Calculated properties

formula & space group & case & theory & remark & result \\
\hline
isolated W adatom on Cu(111) at an A step (square microfacet) & - & - & transition-state theory on r²SCAN+rVV10 & this method missed its lab check on barriers; the adatom is metastable, as it's lower once it enters or rearranges the surface & ledge-diffusion hop rate per path along the step bottom at 25 °C 860000 s⁻¹; ledge-diffusion hop rate per path along the step bottom at 100 °C 1.7e+07 s⁻¹; ledge-diffusion hop rate per path along the step bottom at 250 °C 5e+08 s⁻¹; ledge-diffusion hop rate per path along the step bottom at 400 °C 3.3e+09 s⁻¹ \\
amorphous Ga2O3 & - & H atom (neighbours Ga at 1.58 Å (which has 2 O); nearest O at 2.26 and 2.66 Å) at an O vacancy with one H 2.1 Å away (charge 0; as H on metal; the missing O was bonded to 2 Ga; the metals nearest to the vacant site are Ga at 1.2 Å, Ga at 2.2 Å, Ga at 3.2 Å, Ga at 3.5 Å and Ga at 3.5 Å) & LAK on r²SCAN geometries & not checked against measurements; a learned potential made the glass; this form is never the stable one in HSE06 & isotropic part of the ¹H hyperfine tensor 295 MHz; A$_{min}$(¹H) (hyperfine principal value of smallest magnitude) 291 MHz; middle eigenvalue of the ¹H hyperfine matrix (ordered by magnitude) 297 MHz; principal hyperfine parameter A$_{ii}$ of ¹H (largest in magnitude) 298 MHz \\
an extra Sn atom in amorphous SiO2 with one OH group to six Si & - & charge +1, mean over cells' lowest sites & r²SCAN & the glass is a bond-switching model & Bader charge on the Sn atom 0.88 e; total magnetic moment 1 μ_B \\
initially bare rutile TiO2(110), after replacing 5.2 O per nm² by S & - & 1.15 nm² cell & RPBE//r²SCAN+rVV10 & sensitive to the slab's thickness & shift of the vacuum level from the unmodified surface, relative to the potential deep in the slab 0.52 eV \\
Ga vacancy point defect near the junction of GaN(0001) and Al$_{0.5}$Ga$_{0.5}$N lattice-coherent with it in the plane & - & Ga-polar (0001) GaN/Al$_{0.5}$Ga$_{0.5}$N interface 1, 1.6 Å into the Al$_{0.5}$Ga$_{0.5}$N, site with 4 N bonds & HSE06 & one site in one model; this method missed its lab check & vertical charge transition level above the GaN VBM (charge -1 → -2) 2.37 eV; relaxation energy after the vertical transition from charge -1 to -2 0.63 eV; vertical charge transition level above the GaN VBM (charge -2 → -1) 1.20 eV; relaxation energy after the vertical transition from charge -2 to -1 0.54 eV; configuration coordinate displacement ΔQ for the -1/-2 transition 1.5 amu^½ Å \\
GaAs & - & Cr$_\text{Ga}$, charge q = 0, 2S = 3 & r²SCAN & rough, as its electronic state depends on the k-points & d_Cr–As (4 nearest As) 2.45 Å; Cr–As stretching force constant for the 4 nearest As neighbors 6.4 eV/Å² \\
bare Pd(111) & - & W atom (in Cl4W; bonded to 4 Cl, and to 4 Pd of the surface) of the adsorbed product of the step WCl5 → WCl4* + Cl*, coverage 0.95 per nm² & r²SCAN ΔSCF on r²SCAN+rVV10 geometries & its lab check passed, but had no case like this; its calibration, in a metal, may not carry over; the product may have lower forms; less sure for a transition metal in a compound & W 4f7/2 BE (vs. E$_{F}$, one-point calibration to experiment) 32.70 eV \\
amorphous SiO$_{2}$ with Si-CH$_{3}$ at a density of 4.1 nm⁻² & - & one impact of a neutral 15 eV Ar atom, incidence angle 0° from the normal, closest approach of the incident line 0.98 Å to H 1.2 Å up and 1.54 Å to H 1.4 Å up from the top, substrate temperature 0 K, depths taken below the uppermost host atom, with negative values above it & r²SCAN molecular dynamics & the total energy wasn't well conserved; one trajectory, not a mean; a learned potential made the glass & ΔPE at 1.3 fs 0.00 eV; ΔPE at 8.8 fs 0.21 eV; ΔPE at 16.3 fs 1.31 eV; ΔPE at 25.3 fs 3.91 eV; ΔPE at 31.3 fs 5.44 eV; ΔPE at 35.8 fs 5.94 eV \\
gas-phase ligand-exchange reaction NbH$_{3}$Cl$_{2}$ + SiH$_{4}$ → NbH$_{4}$Cl + SiH$_{3}$Cl & - & - & transition-state theory with Eckart tunneling on ωB97M-V//ωB97X-D3(BJ) & not checked against measurements & common logarithm of the high-pressure limiting rate coefficient in cm³ molecule⁻¹ s⁻¹ at 100 °C -25.3; common logarithm of the high-pressure limiting rate coefficient in cm³ molecule⁻¹ s⁻¹ at 200 °C -22.6; common logarithm of the high-pressure limiting rate coefficient in cm³ molecule⁻¹ s⁻¹ at 300 °C -21.0; common logarithm of the high-pressure limiting rate coefficient in cm³ molecule⁻¹ s⁻¹ at 400 °C -20.0 \\
Ru at the Σ3 (112)[1-10] symmetric tilt grain boundary in fcc Ir & - & substituting for Ir, 5.52 solute atoms per nm² & r²SCAN + Landauer transport & this method missed its lab check on pure metals' clean boundaries; the solute hardly binds there; the solute's site lies off the boundary plane; may not be converged & Δγ$_{GB}$ (specific resistance change from the clean GB) 0.049 fΩ m²; areal resistance 0.623 fΩ m²; mean electron reflectance 55.5 %; Landauer G/A 0.8901 ×10¹⁵ S/m² \\
beta-Si$_{3}$N$_{4}$ & - & Ti$_\text{Si}$–H$_\text{i}$ complex, N↑ − N↓ equivalent to 1 μB at q = 0 and 0 μB at q = -1, higher-lying local minimum at q = 0 & r²SCAN & a lower electronic state was found; one vibration describes it poorly; from an extrapolated curve; such barriers missed their lab check, and real ones can be far lower & hole capture barrier E$_{b}$ (classical, CCD, initial charge state q = -1) 0.05 eV \\
TiF$_{4}$ on Al$_{3}$Ti(110) with Al termination and an H precoverage of 17.1 per nm² & - & 1.4 nm² of surface per periodic cell & RPBE//rev-vdW-DF2 & the same calculation in rev-vdW-DF2 missed its lab check on clean surfaces; the search may have missed a lower arrangement of the layer; it binds differently on the clean surface & adsorption energy penalty vs. the clean surface (positive = weaker binding) 0.85 eV \\
H at an interstitial site in amorphous In-W oxide (In:W = 14:1 at. ratio) & - & realization no. 3 of the 156-atom cell & HSE06 & a learned potential made the glass; the activation energy is too high, to judge by measurements on In-Ga-Zn oxides & effective long-range hopping barrier with the deepest site as energy zero, charge +1 1.35 eV \\
In$_{2}$O$_{3}$ with an amorphous structure & - & In atom (with a share of the trapped electrons; neighbours O at 2.11, 2.15, 2.24 and 2.38 Å; nearest metal In at 3.15 Å; 2.01 Å from the defect) at an O vacancy (charge 0; the missing O was bonded to 4 In; nearest metals In at 2.0 Å, In at 2.1 Å, In at 2.3 Å, In at 2.8 Å and In at 3.4 Å) & r²SCAN ΔSCF & not checked against measurements; a learned potential made the glass; the structure isn't a minimum in HSE06; it may ionize in a larger cell & XPS chemical shift ΔE$_{b}$ of the In 3d level relative to its mean in the defect-free film -0.16 eV \\
gas-phase reaction VCl$_{4}$ + H$_{2}$O$_{2}$ → V(OOH)Cl$_{3}$ + HCl & - & - & CCSD(T)//ωB97X-D3(BJ) & the same calculation in ωB97M-V missed its lab check on activation energies; its basis overbinds saddles with such heavy atoms, so the barrier is probably too low & enthalpy barrier at 298 K with respect to the free reactants on the doublet potential energy surface 20.6 kJ mol⁻¹ \\
InGaZnO$_{4}$ & P2/m & N$_\text{O}$–H$_\text{i}$ complex, ordered-cation cell, O site, neighbours 2 Ga + 2 Zn, d$_{avg}$ = 2.03 Å, M = 1 μB (q = +3), M = 0 μB (q = +2), metastable at q = +2 & HISS & one charge is never the lowest (negative U); the pair isn't bound at some charges; this method missed its lab check & ε(2+/3+) − E$_{v}$ 1.56 eV; E$_{c}$ − ε(2+/3+) 2.49 eV \\